transition-state theory on r2SCAN+rVV10 predicts that bis(cyclopentadienyl)ruthenium adsorbed on clean (0001) facet of Co (simulation cell cross-section 0.84 nm²) (remark: crowded by its periodic images; the adsorbed molecule has a nearly broken bond) has an Arrhenius activation energy for molecular desorption (250 °C) of 1.53 eV, a log₁₀ of the Arrhenius prefactor for desorption of the intact molecule, in s⁻¹, at 250 °C of 16.0, a log10(k_des/s⁻¹) for molecular desorption at 150 °C of -2.3, a log10(k_des/s⁻¹) for molecular desorption at 250 °C of 1.2, a log10(k_des/s⁻¹) for molecular desorption at 350 °C of 3.6 and a log10(k_des/s⁻¹) for molecular desorption at 450 °C of 5.2.